First-principles data

With r²SCAN shifted to the HSE06 gap, we obtain for RaYbSi4N7 [P63mc] a refractive index at long wavelengths of 2.04, an electronic permittivity of 4.17, a refractive index at 589 nm of 2.08, a birefringence at long wavelengths of 0.019, a birefringence at 589 nm of 0.024 and a Abbe number of 37.
With r²SCAN+U shifted to the HSE06 gap, we obtain for trigonal RaV2F6 [No. 162] a refractive index at long wavelengths of 1.51, an electronic permittivity of 2.27, a refractive index at 589 nm of 1.52, a birefringence at long wavelengths of 0.004, a birefringence at 589 nm of 0.004 and a Abbe number of 68.
With r²SCAN+rVV10 shifted to the HSE06 gap, we obtain for SiS2-type beryllium chloride a refractive index at long wavelengths of 1.67, an electronic permittivity of 2.79, a refractive index at 589 nm of 1.69, a birefringence at long wavelengths of 0.048, a birefringence at 589 nm of 0.050 and a Abbe number of 59. Measurements on BeCl2 (phase not stated) find a refractive index of 1.719 (293 K).
With r²SCAN+rVV10 shifted to the HSE06 gap, we obtain for monoclinic SrP4 [No. 14] a refractive index at long wavelengths of 2.81, an electronic permittivity of 7.91, a refractive index at 589 nm of 3.27, a birefringence at long wavelengths of 0.304, a birefringence at 589 nm of 0.801 and an onset of direct absorption at 1 per μm of 1.59 eV.